{"formula": "α-BeO", "case": "substitutional Re impurity at the Be site", "xc": "r²SCAN", "shortest Re–O separation, defect charge +4 [Å]": 1.74, "Re displacement from the ideal lattice site, charge state +4 [Å]": 0.35, "shortest Re–O separation, defect charge +3 [Å]": 1.83, "Re displacement from the ideal lattice site, charge state +3 [Å]": 0.27, "shortest Re–O separation, defect charge +2 [Å]": 1.84, "Re displacement from the ideal lattice site, charge state +2 [Å]": 0.29}